Computed values

Formula, Case, Theory, Remark, Thermodynamic energy threshold E_thr at 0 K [eV]
gas-phase dissociative ionization e⁻ + SiF(NMe2)2 → Si(NMe2)2⁺ + F + 2 e⁻, -, ωB97M-V//ωB97X-D3(BJ), not checked against measurements, 12.09
TeOF2 + F⁺ + 2e⁻ channel in the electron ionization of gas-phase TeOF3, -, CCSD(T)//ωB97X-D3(BJ), not checked against measurements, 19.11
the gas-phase ion-pair formation e⁻ + Ir(NO) → Ir⁻ + NO⁺ + e⁻, -, CCSD(T)//ωB97X-D3(BJ), "not checked against measurements; some of this molecule's thresholds have a large triples correction; includes a large, rough spin-orbit shift", 10.47
"dissociative electron ionisation of an isolated TiCl4(CO) molecule into TiCl4⁺, neutral CO and 2 outgoing electrons", -, ωB97M-V//ωB97X-D3(BJ), not checked against measurements, 11.30
gas-phase ion-pair formation e⁻ + InMe2(CH2SiMe3) → InMe2⁺ + CH2SiMe3⁻ + e⁻, -, ωB97M-V//ωB97X-D3(BJ), not checked against measurements, 7.76
gas-phase electron-impact dissociative ionization e + CH3CF=CH2 → CH3CFCH⁺ + H + 2e, parent molecule: 2-fluoropropene, PBE0-D3(BJ)//ωB97X-D3(BJ), -, 13.77
OH⁻ formation from InCl(OH)2 by gas-phase DEA with loss of neutral InCl(OH), -, r2SCAN-D4//ωB97X-D3(BJ), not checked against measurements, 1.72
the gas-phase dissociative ionization e⁻ + TaCl3(OH) → TaCl3⁺ + OH + 2 e⁻, -, r2SCAN-D4//ωB97X-D3(BJ), not checked against measurements, 12.37
gas-phase dissociative electron attachment e⁻ + BaMe → Ba + CH3⁻, -, CCSD(T)//ωB97X-D3(BJ), not checked against measurements, 1.64
gas-phase ion-pair formation e⁻ + Si2H5(NiPr2) → SiH3SiH2N(CH(CH3)2)CHCH3⁺ + CH3⁻ + e⁻, parent molecule: (diisopropylamino)disilane, CCSD(T)//ωB97X-D3(BJ), not checked against measurements, 8.42
reaction TaCl3(g) + e⁻ → TaCl2⁺(g) + Cl(g) + 2e⁻, -, CCSD(T)//ωB97X-D3(BJ), not checked against measurements; a ground state's spin is unsure, 12.61
reaction ZrO(OH)(g) + e⁻ → Zr(OH)⁻(g) + O(g), -, B2GP-PLYP-D3(BJ)//ωB97X-D3(BJ), not checked against measurements; spin-contaminated, 7.47
the gas-phase dissociative electron attachment e⁻ + NbCl5(NH3) → NbCl5⁻ + NH3, -, r2SCAN-D4//ωB97X-D3(BJ), not checked against measurements, -1.91
gas-phase ion-pair formation e⁻ + Hf(NH2)(NMe2) → Hf(NH2)⁺ + NMe2⁻ + e⁻, -, PBE0-D3(BJ)//ωB97X-D3(BJ), not checked against measurements, 9.70
reaction SiOFBr(g) + e⁻ → SiFBr⁺(g) + O(g) + 2e⁻, -, ωB97M-V//ωB97X-D3(BJ), not checked against measurements, 15.16
the gas-phase dissociative ionization e⁻ + InH2(iPr) → InH2⁺ + iPr + 2 e⁻, -, CCSD(T)//ωB97X-D3(BJ), not checked against measurements, 9.04